DFT results

Q: What does HSE06+D3(BJ) give for the (V_N + H) complex near the h-BN/monolayer-MoS₂ interface (1.8 Å into the h-BN from interface 1) (remark: one site in one model)?
A: The total spin moment in charge state +2 is 0.00 Bohr magnetons, the d_min of the H atom (bond to B, q = +2) is 1.419 Å and the atomic charge of H in the intrinsic atomic orbital basis, charge state +2 is 0.00 e.